Computed values

Compound  Symmetry  System  Functional  max. atomic spin moment m_s [Bohr magnetons]
rhombohedral Fe2LiIO6  R3, no. 146  in the LiNi2IO6 lattice  DFT (LDA)  3.280
MoVTe4  P-6m2  -  rVV10  1.042
VGaF6  R-3  +1.5% biaxial strain in the (0001) plane  LDA+U  1.844
monoclinic Pb2VI6  C2/m, no. 12  in the VSn2I6 lattice  rVV10  2.757